DFT results

Formula	Symmetry	System	Functional	Remark	Surface formation energy [J/m^2]	lab value
hexagonal close-packed Al	-	(10-10) surface, 12.3 Å film	MACE-MPA-0 (machine-learned potential)	-	0.8	Al (Fm-3m): mean surface energy = 1.08 J/m² (at the melting point)
antifluorite Mg2Sn	Fm-3m	(111) surface, 11.7 Å film	DFT (r2SCAN)	-	0.5	-
alpha-PbO2-type TiO2	-	(010) surface, 8.4 Å film	Buckingham (force field)	-	1.8	TiO2 (rutile, P42/mnm): mean surface energy = 2.2 J/m² (anhydrous surface)
Cu3Al4	C2/m	(100) surface, 8.7 Å film	MACE-MPA-0 (machine-learned potential)	-	1.0	-
magnesium titanium oxide MgTiO3	No. 12	(001) surface, 11.8 Å film	rigid-ion Morse (force field)	-	1.0	-
MgCdZn2S4	P3m1	(11-20) surface, 7.9 Å film	DFT (PBE)	-	0.4	-
tungsten molybdenum silicide W2MoSi6	No. 12	(100) surface, 5.9 Å film	DFT (PBE)	doubtful: it includes the strain energy of another functional's geometry	2.4	-
ordered PdGe0.5Si0.5	No. 31	(100) surface, 7.0 Å film	DFT (PBEsol)	doubtful: it includes the strain energy of another functional's geometry	1.4	-
B5N2P3	No. 44	(010) surface, 7.4 Å film	DFT (PBE)	-	1.7	-
Mg2Zn intermetallic	No. 12	(001) surface, 14.2 Å film	DFT (PBEsol)	-	0.8	-
SrIn2SbP	P63mc	(11-20) surface, 4.4 Å film	DFT (PBE)	-	0.4	-
4H-ZnS	-	(11-20) surface, 3.8 Å film	RPBE	doubtful: it includes the strain energy of another functional's geometry	0.3	-
ordered Ga0.2Al0.8As	No. 44	(100) surface, 6.1 Å film	PET-OMat-S (machine-learned potential)	-	0.7	-
lanthanum nickel phosphide LaNi2P2	No. 139	(100) surface, 8.0 Å film	DFT (r2SCAN)	doubtful: it includes the strain energy of another functional's geometry	1.3	-
ordered In0.5Al0.5N	No. 156	(11-20) surface, 8.3 Å film	DFT (PBEsol)	-	1.5	-
iron nickel boride FeNiB2	No. 38	(010) surface, 8.6 Å film	DFT (PBEsol)	-	3.3	-
ZrGeO4	No. 65	(100) surface, 9.8 Å film	DFT (PBE)	doubtful: it includes the strain energy of another functional's geometry	0.9	-
Ru2Cu3Al5 intermetallic	No. 12	(110) surface, 15.9 Å film	MACE-MPA-0 (machine-learned potential)	-	1.6	-
SnSiO4	Cmmm	(010) surface, 6.4 Å film	PBE+D3(BJ)	doubtful: it includes the strain energy of another functional's geometry	1.2	-
ordered W0.4Mo0.6	No. 12	(100) surface, 10.5 Å film	EAM (force field)	-	2.6	-
CoNiAl2 intermetallic	No. 4	(100) surface, 13.7 Å film	WC	-	2.1	-
TiNiGe2	Pmn21	(110) surface, 9.8 Å film	PET-OMat-S (machine-learned potential)	-	0.7	-
HfTiO4	P21/m	(010) surface, 3.8 Å film	DFT (PBE)	doubtful: it includes the strain energy of another functional's geometry	0.4	-
Cd3Se2Te	No. 36	(110) surface, 13.0 Å film	DFT (r2SCAN)	-	0.3	-
WSiGe	No. 59	(010) surface, 4.0 Å film	DFT-LDA	doubtful: it includes the strain energy of another functional's geometry	2.2	-
hcp Ru	P63/mmc	(0001) surface, 8.5 Å film	r²SCAN+SOC	doubtful: it includes the strain energy of another functional's geometry	2.8	-
lanthanum cobalt germanide LaCo2Ge2	No. 139	(100) surface, 4.0 Å film	DFT (r2SCAN)	-	1.5	-
CaSr3	Pm-3m	(111) surface, 13.6 Å film	PW91	-	0.5	-
ordered Ta0.25Nb0.75	No. 225	(110) surface, 6.9 Å film	DFT (PBE)	doubtful: it includes the strain energy of another functional's geometry	2.1	-
Sc5InN6	Cmmm	(010) surface, 6.8 Å film	MACE-MPA-0 (machine-learned potential)	-	1.4	-
NiAs2O6	P-31m	(11-20) surface, 7.3 Å film	DFT (PBE)	-	1.0	-
tungsten vanadium oxide WVO4	No. 65	(010) surface, 13.7 Å film	DFT (PBE)	-	0.7	-